First-principles data

Compound	Space group	Method	CBM energy minus n-type Fermi-level pinning energy [eV]	p-type dopability limit above the valence band edge [eV]
AgDyTe2	P-421m, #113	the study of doping limits (r2SCAN+rVV10, against HSE06's band edges)	0.54	-0.15